Within r2SCAN+rVV10, the (0001) face of hexagonal Pt$_{3}$In (space group #194) (4.6 Å slab) is found to have a theoretical energy gap of 0.0 eV. As measured, bulk Pt3In (Cu3Au type, Pm-3m) has a band gap of 0 eV (a metal, no gap).
Within MGGAC, orthorhombic CsBr$_{3}$ (cesium tribromide) (space group #62) is found to have a theoretical minimum direct energy gap of 3.111 eV.
cubic HfGe (space group #225) was studied in r2SCAN+SOC, where its electronic DOS in a window of about ±0.2 eV centered on the Fermi energy equals 0.213 states/eV per atom and its average band velocity magnitude at E$_{F}$ equals 4.722 10⁵ m/s.
Within r2SCAN+rVV10, monoclinic ZrTi$_{2}$NiSi$_{4}$ (space group #6) (remark: doubtful: the average over energy may be far from the value at the Fermi level itself, and can even change the other way) is found to have an electronic DOS in a window of about ±0.4 eV centered on the Fermi energy of 0.540 states/eV per atom.
orthorhombic Sc$_{6}$Ir$_{5}$Pt (space group #65) was studied in r2SCAN+SOC, where its electronic DOS in a window of about ±0.4 eV centered on the Fermi energy equals 0.308 states/eV per atom.
Within r2SCAN+D3(BJ)+SOC, the (11-20) face of hexagonal MoRuGe (space group #187) (10.5 Å slab) is found to have an electronic DOS in a window of about ±0.2 eV centered on the Fermi energy of 0.689 states/eV per atom.
Within r²SCAN, Sc2Hf2CoIrCu2 (space group P-4m2, #115) is found to have an electronic DOS in a window of about ±0.4 eV centered on the Fermi energy of 0.648 states/eV per atom.
Within HSE06, Tl substituting for Ga (4-fold site) in orthorhombic Sr$_{2}$Ni$_{4}$Ga$_{3}$Sn (space group #21) (substituted fraction x = 1/9) is found to have an electronic DOS in a window of about ±0.4 eV centered on the Fermi energy of 0.413 states/eV per atom.
Ca substituting for Sn in orthorhombic cadmium stannate (substituted fraction x = 1/4) was studied in r2SCAN+D3(BJ), where its net magnetic moment of the simulation cell (spin only) equals 2 μB and its maximum local spin moment equals 0.244 μB.
A neutral missing B atom in tetragonal Sc$_{2}$Ir$_{5}$B$_{2}$Si (space group #127) (40-atom simulation cell) was studied in r²SCAN, where its electronic DOS in a window of about ±0.4 eV centered on the Fermi energy equals 0.241 states/eV per atom.
Within TM, the (10-10) face of rhombohedral MgHfAs$_{2}$ (space group #166) (4.4 Å slab) is found to have a WF of 4.5 eV.
Within r2SCAN+rVV10, CaV2B6 (space group Immm) is found to have a cell volume per atom of 10 Å^3/atom.
Within r2SCAN+rVV10, Mg substituting for Mn in L10 MnPd (space group P4/mmm) (1 in 16) (remark: doubtful: it includes the strain energy of another functional's geometry) is found to have a substitutional energy of -0.3 eV.
Within r2SCAN+SOC, a neutral Mo vacancy in ZrWMo2S8 (space group P-6m2) (36-atom cell) is found to have an electronic DOS in a window of about ±0.4 eV centered on the Fermi energy of 0.167 states/eV per atom.
Within PBEsol+U, P substituting for Cu in delafossite CuAlO2 (space group R-3m) (1 in 13) is found to have a net magnetic moment of the simulation cell (spin only) of 2 μB and a maximum local spin moment of 0.689 μB.
A neutral missing Ta atom (next to 12 Fe, 3 Mg and 1 Ta) in trigonal MgTa$_{3}$Fe$_{8}$ (space group #156) (36-atom simulation cell) was studied in r²SCAN, where its average nearest-neighbor outward relaxation at the defect site equals -0.004 Å and its greatest distance moved by any host atom equals 0.167 Å.